DFT results

With r2SCAN+SOC, we obtain for Zr₄TiNb₃Ge₄ (I4̄2m, no. 121) an atomic volume of 19 Å3/atom.
Calculations on Zr3C2As (P63/mmc) (on the lattice of Ti3C2As) with DFT-PBEsol yield a computed E_gap of 0.0 eV.
Calculations on Ga3Al2P3As2 (R3m) with r2SCAN+rVV10 yield a direction-averaged hole mass m_h (harmonic mean) of 0.246 m0.
With rVV10, we obtain for Sn₃O₂I₂ (C2/m, no. 12) (remark: without LO-TO splitting) a highest-frequency Γ mode without LO–TO splitting of 389 1/cm.
With MACE-MPA-0 (machine-learned potential), we obtain for VCr₃B₈ (P6/mmm, no. 191) an atomic volume of 8 Å3/atom.
With PBEsol+DMFT, we obtain for TaVMn₄Ga₂ (I4/mmm, no. 139) a largest long-lived d-shell local moment in the paramagnetic state of 1.504 Bohr magnetons, a largest instantaneous d-shell magnetic moment of 2.444 Bohr magnetons and a quasiparticle mass enhancement 1/Z of 3.146.
With N12-SX, we obtain for LiCaN (P4₂/mmc, no. 131) a computed E_gap of 2.0 eV.
With PET-OMAD-S (machine-learned potential), we obtain for MgHg2Cd2S5 (Imm2) a G_VRH of 15.74 GPa, a polycrystalline Young's modulus (Hill) of 43.33 GPa, a ν_VRH of 0.376, a speed of sound (longitudinal, polycrystalline) of 3.799 km s⁻¹, an aggregate shear-wave velocity V_S of 1.692 km s⁻¹ and a θ_D from elastic constants of 195.8 K.
With r2SCAN+SOC, we obtain for SrCuSi (I4₁md, no. 109) an E_form of -0.4 eV per atom.
With DFT-PBEsol, we obtain for Ta₂Hf₂Ru (I4/mmm, no. 139) an atomic volume of 18 Å3/atom.
With BEEF-vdW, we obtain for La2PtAl (Amm2) a DOS within ~0.2 eV of E_F of 1.259 states/eV per atom and an average Fermi velocity of 2.066 10⁵ m/s.
With DFT-PBEsol, we obtain for ZrN (P-62m) a lowest optical phonon frequency at Γ (imaginary shown as negative) of 144.1 1/cm.
With vdW-DF2, we obtain for Fe₄Si₃Ge (Im3̄m, no. 229) an atomic volume of 12 Å3/atom.
With PET-OMAD-S (machine-learned potential), we obtain for GaAlP₂ (R3m, no. 160) a ΔE (vs. P4̄m2 phase) of -0.62 meV/atom.
Calculations on ScSb3STe5 (R3m) with rVV10 yield a computed direct gap E_g,dir of 0.199 eV.
With rVV10, we obtain for MgAg2SnS4 (P-42m) an atomic volume of 25 Å3/atom.